DFT results

Task: estimate the HSE06@PBE result for the (010) surface of CdAs (Pbca) (11.7 Å film).
Answer: ionization potential (IP) 4.9 eV

Q: What does DFT-PBE give for the B2 RuTi (110) surface (film thickness 8.7 Å)?
A: The near-Fermi-level density of states (DOS, window half-width ≈ 0.2 eV) is 0.725 states/eV per atom.

Q: What does SevenNet-l3i5 (machine-learned potential) give for a neutral Ta-on-P antisite defect in NbO10P2Ta (P4mm, no. 99) (28-atom supercell, referenced to the pure elements)?
A: The ΔEf is -0.6 eV.

Q: What does RPBE give for monoclinic AlGaO3 (C2/m, no. 12) (remark: doubtful: it includes the strain energy of another functional's geometry)?
A: The enthalpy of formation is -2.2 eV/atom.

Task: estimate the DFT-PBEsol result for chromium vanadium oxide (Cr2VO4) (Fd-3m, no. 227).
Answer: unit-cell parameter a 8.351 Å

Task: estimate the PBE0@PBE result for cadmium tin sulfide (CdSnS2) (R3m, no. 160).
Answer: calculated lowest direct bandgap 1.966 eV

Q: What does DFT-r2SCAN give for Cl substituting for O in a sheet of VOBr (12.5% Cl)?
A: The near-Fermi-level density of states (DOS, window half-width ≈ 0.4 eV) is 0.403 states/eV per atom, the spin polarization near the Fermi level is 100 %, the total magnetic moment per cell is 17 μ_B and the max. atomic spin moment ms is 1.635 μ_B.

Q: What does DFT-PBE give for MnFe2O4 (manganous ferrite) (Fd-3m, no. 227)?
A: The near-Fermi-level density of states (DOS, window half-width ≈ 0.4 eV) is 0.672 states/eV per atom, the spin polarization near the Fermi level is -80.03 % and the max. atomic spin moment ms is 4.123 μ_B.
As measured, it has an ordered moment of 4.6 μB (spinel, for Mn, 4.2 K, tetrahedral A site, neutron diffraction).

Task: estimate the DFT-PBE result for the GeSiW (110) surface (I4mm, no. 107) (film thickness 7.0 Å).
Answer: surface formation energy 1.9 J/m²

Task: estimate the PBE+D3(BJ) result for Nb3S4Se2 (P1, no. 1).
Answer: volume 19 Å3/atom

Q: What does PBE0@PBE give for a neutral S monovacancy (next to 1 Mg and 3 Zn) in magnesium zinc sulfide (MgZn2S3) (R3m, no. 160) (24 atoms per supercell)?
A: The calculated width of the largest electronic gap close to EF is 2.652 eV and the calculated ε(lowest unoccupied) − ε(highest occupied) is 2.652 eV.

Q: What does DFT-PBE give for intermetallic TaAl12 (Im-3, no. 204) (remark: doubtful)?
A: The near-Fermi-level density of states (DOS, window half-width ≈ 0.4 eV) is 0.466 states/eV per atom.

Q: What does DFT-PBEsol give for the intermetallic Ru5Rh (100) surface (C2/m, no. 12) (film thickness 6.5 Å)?
A: The surface formation energy is 2.8 J/m².

Task: estimate the DFT (LDA) result for a Cs atom occupying a Ba lattice site (site 1 of 2) in barium niobium oxide (BaNbO3) (P63/mmc, no. 194) (on 1 of 6 sublattice sites).
Answer: unit-cell parameter a 5.822 Å, length of lattice vector c 14.13 Å, average nearest-neighbor distance at the 12-coordinate dopant site 2.952 Å and change in average atomic volume 1.409 %

Task: estimate the DFT-r2SCAN result for the cuprite dicopper oxide (111) surface (film thickness 4.8 Å).
Answer: surface formation energy 1.0 J/m²

Task: estimate the MACE-MPA-0 (machine-learned potential) result for a neutral S monovacancy (next to 3 Cr) in tungsten chromium sulfide (WCrS4) (P-6m2, no. 187) (24-atom supercell, referenced to the pure elements) (remark: doubtful: it includes the strain energy of another functional's geometry).
Answer: ΔEf 0.9 eV

Task: estimate the DFT-PBE result for the (100) surface of KLaTi2O6 (I-42m) (5.5 Å film).
Answer: conduction band minimum below the vacuum level 2.0 eV

Q: What does DFT (LDA) give for a B atom occupying a C lattice site (site 2 of 2) in CMoNTi (P3m1, no. 156) (on 1 of 8 sublattice sites) (remark: doubtful: it includes the strain energy of another functional's geometry)?
A: The ΔE_sub is 0.7 eV.

Q: What does DFT (LDA) give for MoSeTe (P63mc, no. 186)?
A: The compression modulus is 50 GPa.

Task: estimate the LDA (VWN) result for a sheet of Sb2Te3 (antimony tritelluride) (R-3m, no. 166) (3L).
Answer: calculated Eg 0.2 eV
As measured, bulk Sb2Te3 (R-3m) has a band gap of 0.3 eV (300 K).

Q: What does DFT-r2SCAN give for the MgZn2-type Os2Zr (10-10) surface (film thickness 9.0 Å)?
A: The average nearest-neighbor distance is 2.632 Å, the slab thickness d between the centres of the outermost atoms is 7.588 Å and the shortest nearest-neighbor distance is 2.396 Å.

Task: estimate the DFT (LDA) result for the intermetallic TiTaAl4 (100) surface (P2/m, no. 10) (film thickness 6.0 Å).
Answer: surface formation energy 2.0 J/m²

Task: estimate the DFT-PBEsol result for aluminum tungsten oxide (Al6WO12) (R-3, no. 148).
Answer: volume 9 Å3/atom

Q: What does SevenNet-0 (machine-learned potential) give for the neutral B interstitial in intermetallic RuNi (R-3m, no. 166) (32-atom cell, Ni-rich growth conditions)?
A: The ΔEf is -0.5 eV.

Task: estimate the DFT-PBEsol result for tin carbide (Sn3C5) (P-43m, no. 215).
Answer: volume 13 Å3/atom

Q: What does MEAM (force field) give for the CsCl-type iron monoaluminide (110) surface (film thickness 6.0 Å)?
A: The surface formation energy is 1.7 J/m².

Task: estimate the WC result for the Cu3Au-type Cu3Pt (111) surface (film thickness 4.3 Å).
Answer: vacuum work function 5.1 eV

Q: What does DFT-PBEsol give for an O atom occupying a N lattice site in willemite-II trisilicon tetranitride (I-43d, no. 220) (doped with 12.5% oxygen)?
A: The unit-cell parameter a is 6.491 Å, the average nearest-neighbor distance at the 3-coordinate dopant site is 1.812 Å and the change in average atomic volume is 1.596 %.

Task: estimate the DFT (LDA) result for In4GaAlAs6 (P1).
Answer: calculated ε(lowest unoccupied) − ε(highest occupied) 0.021 eV

Task: estimate the HSE06+D3(BJ) result for a N atom occupying an O lattice site (7-fold site) in cesium rubidium tantalum oxide (Cs2RbTaO8) (I-42m, no. 121) (on 1 of 16 sublattice sites) (remark: doubtful).
Answer: calculated width of the largest electronic gap close to EF 3.320 eV

Q: What does DFT-PBE give for the CGe3Si3Sn (010) surface (Cm, no. 8) (film thickness 7.6 Å) (remark: doubtful: the gap is so narrow that the bands may be crossed or inverted)?
A: The calculated Eg is 0.0 eV.

Q: What does WC give for the cubic cesium hexaiodozirconate (111) surface (film thickness 6.7 Å)?
A: The conduction band minimum below the vacuum level is 3.7 eV.